Computed values

[ωB97M-V//r²SCAN+rVV10] clean GaAs(111)B(2×2) slab, neutral N atom on As's site, cell cross-section 1.66 nm² parallel to the surface (remark: r2SCAN+rVV10 missed its lab check): E_seg, L5 → adatom position (negative if favorable) = 0.50 eV, adatom-bearing-site surface segregation energy relative to the fifth atomic layer (negative if favorable) = 0.07 eV, segregation energy from the fifth atomic plane to a 3-fold site in the topmost plane (negative means favourable) = -0.17 eV, segregation energy from the fifth to the third atomic layer (negative if favorable) = -0.49 eV